DFT results

At the r2SCAN molecular dynamics level, one impact of a neutral 25 eV Ar atom on initially clean Si(100)-p(2×2) buckled-dimer surface with F at a coverage of 8.5 × 10¹⁴ cm⁻² (incident at 90° to the surface plane, undeflected path 0.78 Å from F and 0.24 Å from Si, respectively 1.4 Å above and 0.1 Å below the highest host atom, depth positive below that atom, target temperature 0 K) (remark: one trajectory, not a mean) shows a projectile kinetic energy at 68.4 fs of 0.15 eV, a projectile kinetic energy at 109.2 fs of 0.28 eV, a projectile kinetic energy at 151.1 fs of 0.31 eV, a projectile kinetic energy at 235.1 fs of 0.29 eV and a projectile kinetic energy at 277.1 fs of 0.28 eV.
At the r2SCAN molecular dynamics level, one impact of a neutral 15 eV Ar atom on pristine TiN(100) (incidence angle 0° from the normal, aimed 0.1 Å from the highest Ti, line passing an Ti (depth 0.2 Å) at 0.10 Å and an N (depth 2.2 Å) at 0.10 Å, 0 K, depths below the host's topmost atom, negative if above) (remark: one trajectory, not a mean) shows a projectile kinetic energy at 59.7 fs of 1.97 eV, a projectile kinetic energy at 79.3 fs of 2.52 eV, a projectile kinetic energy at 99 fs of 2.66 eV, a projectile kinetic energy at 115.8 fs of 2.64 eV, a projectile kinetic energy at 132.6 fs of 2.63 eV and a projectile kinetic energy at 152.3 fs of 2.62 eV.